Simulation summary

compound, symmetry, system, method, remark, result, measured
Ga2SiO5, Pnma, "neutral Si interstitial, 32-atom cell, from the pure elements", PBE, -, formation energy 4.20 eV, -
TiWTaC3, "Pm, #6", "neutral missing Ti atom (site 1 of 2), 24-atom supercell, referenced to the pure elements", MACE-MPA-0 (machine-learned potential), -, formation energy 5.34 eV, -
ordered Ta0.5Nb0.5C, "C2/m, #12", -, PBE, -, density of states within about 0.2 eV of the Fermi level 0.346 states/eV per atom, -
ordered Sn0.5Si1.5GeC, "P3m1, #156", -, LDA, -, density of states within about 0.4 eV of the Fermi level 0.113 states/eV per atom, -
Ge3C, "P3m1, #156", -, PET-MAD-S 1.6 (machine-learned potential), -, shear modulus (Hill average) 59.06 GPa; Young's modulus (Hill average) 146.5 GPa; elastic constant C11 163.2 GPa; elastic constant C12 49.37 GPa; elastic constant C13 49.02 GPa; elastic constant C33 237.1 GPa, -
ordered InSe0.5S0.5, "R3m, #160", "nanosheet, 3L", r2SCAN+D3(BJ), doubtful, electron affinity 4.71 eV, -
Ti3NbCN3, "R3m, #160", "neutral missing Ti atom (site 3 of 3), simulation box of 32 atoms", r²SCAN, -, density of states within about 0.4 eV of the Fermi level 0.328 states/eV per atom, -
InBAs2, "P-4m2, #115", -, PBE, -, volume 20.9 Å³/atom, -
pyrite-type CdS2, "Pa-3, #205", "Br atom occupying a S lattice site, 1 out of 16", LDA, doubtful, net spin moment of the cell 1 μB, -
ordered PdGe0.5Si0.5, "Pm, #6", -, r²SCAN, -, density of states within about 0.4 eV of the Fermi level 0.260 states/eV per atom, -
t-zirconium dioxide(100) surface, -, d_slab = 10.8 Å, r²SCAN, -, computed smallest direct gap 3.986 eV, "ZrO2 (tetragonal, P42/nmc): smallest direct gap = 5.87 eV (film, nanostructure, 5 nm layers in Al2O3 nanolaminate, Al2O3 absorption subtracted, optical transmission and reflection)"
LaYO2I2, "Imma, #74", "nanosheet, layer number N = 1", optB88-vdW, -, ionization potential 6.37 eV, -
ThAl2(11-20) surface, "P6/mmm, #191", d_slab = 11.0 Å, r2SCAN+rVV10, -, computed band gap 0.00 eV, -
M'-type yttrium tantalate(010) surface, -, d_slab = 10.8 Å, PBEsol, -, ionization potential 7.64 eV, -
β-molybdenum disilicide, -, "Zr atom occupying a Mo lattice site, 1 out of 9", PET-MAD-S 1.6 (machine-learned potential), -, substitution energy 0.38 eV, -
ordered Ta1.5Nb0.5VAs0.5P2.5, "Cm, #8", -, MACE-MPA-0 (machine-learned potential), -, formation energy -0.79 eV/atom, -
ScInAl2O6, R3, "neutral Al vacancy (site 2 of 2), 40-atom cell", PBE, -, computed widest gap near the Fermi level 3.316 eV; computed gap between filled and empty levels 0.000 eV, -
ordered Ge0.5Si2.5N4, "I-4, #82", "neutral Ge-on-Si antisite (site 1 of 2), 28-atom supercell, referenced to the pure elements", WC, doubtful: it includes the strain energy of another functional's geometry, formation energy 2.63 eV, -
Hf2CSn MAX phase, P63/mmc, "Sb substituting for Sn, 1 in 8", r²SCAN, -, density of states within about 0.4 eV of the Fermi level 0.340 states/eV per atom, -
CsKS, "F-43m, #216", -, r²SCAN, doubtful: it includes the strain energy of another functional's geometry, formation energy -1.19 eV/atom, -
ordered Al0.25Ga0.75P0.5As0.5, "Pm, #6", -, LDA, -, volume 21.0 Å³/atom, -
Ti2CN, R-3m, "(10-10) surface, 5.2 Å film", PBEsol, -, mean distance to the nearest neighbour 1.944 Å; distance between the film's outermost nuclei 4.167 Å; shortest distance between two atoms 1.915 Å, -
Pd4Se, P-421c, -, r²SCAN, -, volume 15.9 Å³/atom, -
tetrataenite (NiFe), -, "(101) slab, d_slab = 8.2 Å", PBE, -, work function 4.87 eV, -